DFT results

Q: What does r2SCAN+rVV10 give for the (011) surface of BaTeS3 (space group Pnma)?
A: The valence band maximum below the vacuum level is 5.05 eV.

Q: What does the RPA on the volume (on r2SCAN's orbitals) give for Mg2 Si2 Th1 (space group P-3m1)?
A: The V_RPA is 23.39 A^3/atom.

Task: estimate the r2SCAN+rVV10 result for the (010) surface of Tl4SeI2 (space group Cmce).
Answer: surface formation energy 0.11 J m⁻²

Q: What does r2SCAN+U give for Mn1 O6 Ti2 Zn1 (space group R-3)?
A: The maximum atomic magnetic moment μ_max is 4.15 Bohr magnetons, the μ_0M_s is 0.00 T and the energy by which FM order is favored over the best competing order is -28 meV per magnetic atom.

Q: What does r2SCAN give for ZrCo2Si2 (space group I4/mmm)?
A: The total magnetic moment per atom is 0.00 μ_B/atom.

Task: estimate the r2SCAN result for Fe6 Ga1(01-15) surface (space group R-3m).
Answer: surface formation energy 2.23 J m⁻²

Q: What does r2SCAN+rVV10 give for In2 Se1 Te2 (space group R-3m)?
A: The modulus of rigidity (G) is 13 GPa and the E-modulus is 35 GPa.

Task: estimate the r2SCAN result for Ge1 Y1 Zn1 (space group P63/mmc).
Answer: total magnetic moment per atom 0.00 μ_B/atom

Q: What does r2SCAN give for Au1 Ca1(111) surface (space group Cmcm)?
A: The workfunction is 3.06 eV.

Q: What does r2SCAN+rVV10 give for CdGeN2 (cadmium germanium nitride) (space group Pna21)?
A: The density ρ is 6.80 g cm⁻³, the energy above the convex hull of competing phases is -26 meV atom⁻¹ and the cohesive energy is 3.91 eV/atom.

Q: What does r2SCAN+U give for Li4 Ni3 O16 Sb2 Ti3 (space group Cm)?
A: The formation energy is -2.26 eV/atom.

Q: What does PBEsol+Gutzwiller give for cubic Laves phase HfW2 (bands: pbesol)?
A: The m*/m_band (Gutzwiller approximation) is 1.02, the electronic specific heat coefficient per formula unit (Gutzwiller approximation) is 3.2 mJ/(mol K²) and the r.m.s. on-site magnetic moment per Cartesian component at the largest-moment site (Gutzwiller method) is 1.704 Bohr magnetons.